formula  case  method  remark  result
gas-phase dissociative ionization e⁻ + SiEt(NMe2)2 → SiEt(NMe2)⁺ + NMe2 + 2 e⁻  -  PBE0-D3(BJ)//ωB97X-D3(BJ)  not checked against measurements  E_th (thermochemical, 0 K) 9.58 eV
amorphous In-Ga-Zn oxide (In:Ga:Zn = 4:1:1)  In atom (bonded to 5 O at 2.05 to 2.47 Å), defect-free, quenched sample 3  r2SCAN meta-GGA  such values missed their lab check, which had only other elements; a learned potential made the glass  QCC C_Q for In-115 -251 MHz; quadrupolar asymmetry parameter η_Q 0.86
(101)-oriented α-cristobalite SiO2 with 4.9 × 10¹⁴ surface Si-CH3 groups/cm²  C atom (in C4F6; bonded to 2 F and C, and to C of the surface) of reacted hexafluorobutadiene (turned into C5H3F6 (with CH3 from the slab, on Si)), coverage 0.61 per nm²  r²SCAN ΔSCF on r²SCAN+rVV10 geometries  its lab check passed, but had no case like this; other products may be lower  C 1s core ionization energy (relative to the vacuum level of the surface with no adsorbate, calibrated using one experimental peak) 294.76 eV
CF3C(O)CC(O)CF2O/Cu(111)  -  r²SCAN+rVV10//rev-vdW-DF2  the same calculation in rev-vdW-DF2 missed its lab check  formation energy referenced to gas-phase H2O, CH4, HF and H2 10.44 eV
the gas-phase dissociative electron attachment e⁻ + c-C4F8O → C4F7O (SMILES F[C]1OC(F)(F)C(F)(F)C1(F)F) + F⁻  parent molecule: octafluorotetrahydrofuran  PBE0-D3(BJ)//ωB97X-D3(BJ)  not checked against measurements  E_th (thermochemical, 0 K) 1.79 eV
the gas-phase dissociation RuMe⁺ → Ru⁺ + CH3  -  ωB97M-V//ωB97X-D3(BJ)  not checked against measurements; a ground state's spin is unsure; an atom's spin-orbit lowering may be too small  reaction energy for dissociation at 0 K 1.72 eV
amorphous In-Ga oxide (In:Ga = 1:1)  O atom (bonded to 1 In and 2 Ga; 3.34 Å from the defect) at an O vacancy holding two H (charge +2; as one H on metal and a hydroxyl; the missing O was bonded to 2 In and 1 Ga; nearest metals Ga at 1.9 Å, In at 2.3 Å, In at 2.3 Å, Ga at 3.6 Å and In at 3.7 Å)  r2SCAN meta-GGA  such values missed their lab check; a learned potential made the glass  electric quadrupole coupling constant C_Q of the O-17 nucleus 5.28 MHz; quadrupolar asymmetry parameter η_Q 0.29
adsorbed CH3I on Al-terminated θ-CuAl2(001)  -  detailed balance with unit sticking on rev-vdW-DF2  this method missed its lab check on binding energies  log10 of the desorption rate constant in s⁻¹ at 200 °C 9.6; log10 of the desorption rate constant in s⁻¹ at 300 °C 10.4; log10 of the desorption rate constant in s⁻¹ at 400 °C 10.9
CoCp2 adsorbed on a free monolayer of MoS2  coverage 0.72 per nm², intact  RPBE-D3//r²SCAN+rVV10  not checked against measurements; the gap nearly closes, so it's sensitive to the cell and method  adsorption energy E_ads (negative = exothermic) -0.77 eV
skutterudite-type NiSb3  r2SCAN structure  HSE06 hybrid DFT  -  average Fermi velocity 6.17 ×10⁵ m/s
In-Ga-O in the amorphous phase (In:Ga at. ratio 1:5)  20 non-hydroxyl O atoms (those within 4 Å of the defect) at an O vacancy holding two H (charge +2; as one H on metal and a hydroxyl; the missing O was bonded to 1 In and 3 Ga; nearest metals Ga at 1.9 Å, Ga at 2.2 Å, Ga at 2.3 Å, In at 2.5 Å and Ga at 3.6 Å)  r2SCAN meta-GGA  not checked against measurements; a learned potential made the glass; without the cell's charged background, about 0.2 eV higher per unit of positive charge  site-averaged initial-state O 1s CLBE shift relative to the same sites without the defect 0.29 eV
single gas-phase pair of neutral Y and Hf atoms  lowest electronic state found, classical scattering by the repulsive part of the potential, by centre-of-mass energy  scalar-relativistic r²SCAN  not checked against measurements  transport cross-section σ_tr at E = 100 eV 4.97 Å²; transport cross-section σ_tr at E = 300 eV 3.21 Å²; transport cross-section σ_tr at E = 1000 eV 1.83 Å²; transport cross-section σ_tr at E = 3000 eV 1.02 Å²